When In4Bi3Sb (P-43m) is calculated with r2SCAN+rVV10, the crystal density is 6.77 g/cc, the signed distance to the hull of all other phases (positive above) is 3 meV per atom, the atomization energy per atom is 2.70 eV atom⁻¹ and the total DOS at the Fermi energy is 0.01 per eV per atom.

We ran r2SCAN+rVV10 on CuGe2As3 (Cc) and found that its crystal density is 5.53 g/cc, its signed distance to the hull of all other phases (positive above) is -8 meV per atom, its atomization energy per atom is 3.63 eV atom⁻¹ and its total DOS at the Fermi energy is 0.03 per eV per atom.

We ran DFT-r2SCAN on ordered Hf0.4Zr0.4Ti0.2 (Cmcm) and found that its crystal density is 8.89 g/cc, its signed distance to the hull of all other phases (positive above) is 73 meV per atom, its atomization energy per atom is 5.71 eV atom⁻¹ and its total DOS at the Fermi energy is 0.72 per eV per atom.

When BaSb2O6 (P-31m) is calculated with DFT-r2SCAN, the crystal density is 5.56 g/cc, the signed distance to the hull of all other phases (positive above) is -155 meV per atom and the atomization energy per atom is 4.76 eV atom⁻¹.

When MgNi4Ga3 (R-3m) is calculated with DFT-PBEsol, the crystal density is 7.97 g/cc, the signed distance to the hull of all other phases (positive above) is 23 meV per atom and the total DOS at the Fermi energy is 0.42 per eV per atom.

When Nb3Te4 (P63/m) is calculated with r2SCAN+rVV10, the crystal density is 7.20 g/cc, the signed distance to the hull of all other phases (positive above) is -33 meV per atom, the atomization energy per atom is 4.89 eV atom⁻¹ and the total DOS at the Fermi energy is 0.48 per eV per atom.

When CsCl-type RuGa is calculated with DFT-r2SCAN, the crystal density is 10.52 g/cc, the signed distance to the hull of all other phases (positive above) is 5 meV per atom, the atomization energy per atom is 4.89 eV atom⁻¹ and the total DOS at the Fermi energy is 0.88 per eV per atom.

When LiSiSe2 (P-1) is calculated with DFT-r2SCAN, the crystal density is 3.52 g/cc, the signed distance to the hull of all other phases (positive above) is -4 meV per atom and the atomization energy per atom is 3.69 eV atom⁻¹.